At the r2SCAN+rVV10 level, trigonal CdMgSrCl6 (space group P-31c, No. 163) shows a mean electron effective mass of 0.55 m_e.
According to r2SCAN+rVV10, orthorhombic TaBr2F2 (space group Immm, No. 71) has a mean electron effective mass of 4.10 m_e.
At the r2SCAN+U level, tetragonal ZrGeMoO6 (space group P42nm, No. 102) shows a mean electron effective mass of 6.60 m_e.
At the DFT (r2SCAN) level, rhombohedral Ir5Sr6O15 (space group R32, No. 155) shows a mean electron effective mass of 24.00 m_e.
According to r2SCAN+rVV10, triclinic C4H12O6P2 (space group P-1, No. 2) has a mean electron effective mass of 1.10 m_e.
At the DFT (r2SCAN) level, LuBi2O4Br (space group P4/mmm) shows a mean electron effective mass of 0.27 m_e.
According to r2SCAN+U, triclinic VCrO3 (space group P1, No. 1) has a mean electron effective mass of 25.00 m_e.
According to r2SCAN+rVV10, C8H12I2 (space group C2/c) has a mean electron effective mass of 2.10 m_e.
According to DFT (r2SCAN), rhombohedral HgPb4F10 (space group R-3m, No. 166) has a mean electron effective mass of 1.60 m_e.
According to DFT (r2SCAN), monoclinic ZrS2 (space group P21/m, No. 11) has a mean electron effective mass of 0.51 m_e.
According to DFT (r2SCAN), Cu6As4S9 (space group P1) has a mean electron effective mass of 0.96 m_e.
According to r2SCAN+rVV10, C10H10Br2Cu2N2 (space group P-1) has a mean electron effective mass of 15.00 m_e.
According to r2SCAN+rVV10, triclinic C12H12BF2N3O (space group P-1, No. 2) has a mean electron effective mass of 4.90 m_e.
At the r2SCAN+rVV10 level, monoclinic Ca3SbP (space group C2/m, No. 12) shows a mean electron effective mass of 0.59 m_e.
At the DFT (r2SCAN) level, Sr4Hf3ZrO12 (space group P-1) shows a mean electron effective mass of 0.82 m_e.
At the r2SCAN+rVV10 level, CsGaTe2 (space group C2/c) shows a mean electron effective mass of 0.46 m_e.